compound	system	functional	remark	result
decomposition of adsorbed Mo(CO)2 to adsorbed Mo(CO) and adsorbed CO on the Mo(321) surface	-	r2SCAN+rVV10//rev-vdW-DF2	this method puts whole depositions too far uphill	reaction energy (each species adsorbed separately) 0.29 eV
loss of one F atom from adsorbed RuF2 to the Ru(0001) surface, leaving RuF* and F*	-	RPBE//rev-vdW-DF2	this method puts whole depositions too far uphill	reaction energy (each species adsorbed separately) -0.38 eV
TiI_ads → Ti_ads + I_ads on the Si termination of C49-TiSi2(021) (unit cell with a < c < b)	-	rev-vdW-DF2	this method puts whole depositions too far uphill	reaction energy (each species adsorbed separately) 0.50 eV
Si(111) with a full layer of F, one on each top Si atom	etch step (*Si)2SiF2 + HF(g) → (*Si)SiF3 + *SiH (HF breaking the Si-Si back bond; once the site has reacted with 1 F2), 1.15 nm² cell	r2SCAN+rVV10	not checked against measurements; an adsorbed atom starts beneath the surface; other bonds change too	reaction energy (from the separated reactants to the product) -1.23 eV
amorphous SiO2 surface with an OH density of 4.1 nm⁻²	reaction MoF6 → MoF5* + F* at a full inhibitor layer of ethanol (bound by EtOH + OH* → C2H5O* + H2O; 3.4 per nm²), less one molecule per cell,, 1.45 nm² cell	HSE06-D3(BJ)//r2SCAN+rVV10	not checked against measurements; a product has no bond to the surface, and might desorb; one patch of a glass that a learned potential made; the slab has a lower form	reaction energy (from the separated reactants to the adsorbed products) -0.88 eV